First-principles data

r2SCAN predicts that an isolated 3.13 nm thick (100) slab of RuAl (Pm-3m) (21 atomic layers, Al-terminated on both sides, T = 300 K, transport along [010], projected onto atomic spheres) has a proportion of conductance from surface states in the ballistic limit (weight within 5 Å of the surface exceeding 75%) of 0.0 %. r2SCAN gives an isolated 3.07 nm thick (111) slab of CoSi$_{2}$ (Fm-3m) (30 atomic layers thick, terminated on each side by Si 0.77 Å above the next Co plane before relaxation, ordered top-side O adsorption at 8.2×10¹⁴ atoms/cm², [10-1] transport at 300 K, resolved by projection onto atom-centered spheres) a proportion of conductance from surface states in the ballistic limit (weight within 5 Å of the surface exceeding 75%) of 6 %.